Simulation summary

## tetragonal (P42/nmc) Hf0.5Zr0.5O2 with La on 3.12% of the cation sites and H on 1.56% of the anion sites, stress-free, one quasi-random Zr16Hf15LaO63H cell
r2SCAN meta-GGA results
remark: the same calculation in r2SCAN+rVV10 missed its lab check
energy relative to the polar orthorhombic Pca2_1 phase: 56.3 meV per formula unit